Calculated properties

(010) titanium monoaluminide surface [C2/m], 7.3 Å slab by DFT (r2SCAN) → electron work function 3.45 eV
(112̄0) Al₂PAs surface [R3m], 6.0 Å slab by DFT-PBE → conduction band minimum below the vacuum level 5.08 eV
(112̄0) InGaAlAs₃ surface [P3m1], 8.2 Å slab by DFT-PBEsol → conduction band minimum below the vacuum level 4.07 eV
ScBiSb₂Te₆ [Cm], sheet, number of layers: 2 by DFT (LDA) (remark: doubtful) → conduction band minimum below the vacuum level 5.29 eV
BiSb₃Se₃Te₃ [Cm], Se-site P (next to 3 Sb), 1 of 9 replaced by SevenNet-l3i5 (machine-learned potential) (remark: doubtful: it includes the strain energy of another functional's geometry) → energy of substitution 0.99 eV
Sn₂SeTe [R3̄m], Sn-site Bi, 1 of 14 replaced by PET-OMat-S (machine-learned potential) → energy of substitution 0.47 eV
Hf₂Au [I4/mmm], Hf-site Ti, -0.75% biaxial strain in the (001) plane, 1/18 doping by DFT-PBEsol → average DOS within approximately ±0.4 eV of the Fermi level 0.501 states/eV per atom
CrNb2CN2 [Imm2], (010) surface, 6.5 Å film by DFT-PBEsol → surface energy 1.46 J m-2
In₆PAs₅ [P2], As-site Te (site 3 of 3), 1 of 10 replaced by DFT-PBEsol (remark: doubtful: it includes the strain energy of another functional's geometry) → energy of substitution 0.40 eV
(112̄0) InGaAs₂ surface [P3m1], 6.2 Å slab by DFT (r2SCAN) → conduction band minimum below the vacuum level 4.35 eV
HfSSe [P3m1], sheet, number of layers: 2 by HSE06@PBE → computed band gap 1.44 eV
Sr₂HfTiO₆ [I4/m] by DFT-PBEsol (remark: doubtful) → CBM effective mass 0.77 m0
Li₂ZnGe [F4̄3m] by DFT-PBE (remark: doubtful: it includes the strain energy of another functional's geometry) → E_form -0.33 eV atom⁻¹
(001) CoNiSi₂ surface [P2₁], 17.9 Å slab by DFT (r2SCAN) → computed band gap 0.00 eV
InGaS₂ [R3m], sheet, number of layers: 2 by HSE06@PBE → computed smallest valence-to-conduction band gap at the same k-point 2.251 eV
MgZnSn₂O₆ [R3] by r2SCAN+D3(BJ) → CBM effective mass 0.26 m0
Hf2CO [R-3m], neutral Hf vacancy, 28-atom cell by DFT-PBEsol → average outward relaxation of the first-neighbor shell around the defect 0.108 Å, greatest distance moved by any host atom 0.157 Å
ilmenite-type zinc tin trioxide [R3̄] by DFT-PBEsol → mean high-frequency relative permittivity 4.806, directionally averaged long-wavelength refractive index 2.192
Y₂ScInN₄ [I4/mmm] by PBE0 → computed smallest valence-to-conduction band gap at the same k-point 2.060 eV
4H-carborundum, Si-site Sb (site 2 of 2), 1 of 16 replaced by LAK (remark: doubtful: it includes the strain energy of another functional's geometry) → energy of substitution 5.53 eV
Zr₃Ti₅N₄ [Amm2], neutral Ti-on-Zr antisite defect (site 2 of 3), 24-site supercell by AM05 → average DOS within approximately ±0.4 eV of the Fermi level 0.548 states/eV per atom
Ta₂Se₃Te [P3m1] by DFT (LDA) → average DOS within approximately ±0.4 eV of the Fermi level 0.586 states/eV per atom
VCr₂SeSTe₄, neutral vanadium-on-Cr antisite defect (6-fold site) in a sheet, 27-site supercell by DFT (r2SCAN) (remark: not the ground state; doubtful) → electron work function 4.87 eV
HfNbAlC [P3̄m1], neutral vacant Al site, 32-atom cell, chemical potentials of the pure elements by DFT-PBEsol → E_form 3.23 eV